Computed values

formula & symmetry & theory & average distance from the Li site to its 4 nearest neighbors [Å] \\
\hline
Li2HgSiSe3Te & Cm & PBEsol & 2.554 \\
monoclinic ordered LiAlSe0.5Te1.5 & #5 & r2SCAN & 2.724 \\
monoclinic ordered LiIn0.5Ga0.5SeTe & #5 & PBEsol & 2.647 \\
monoclinic Li2Al2GeO6 & #12 & PBEsol & 2.122 \\
MgLi2SiS2Se2 & C2 & PBEsol & 2.446 \\
Ba2ULi2S5 & C2/m & PBEsol & 2.425 \\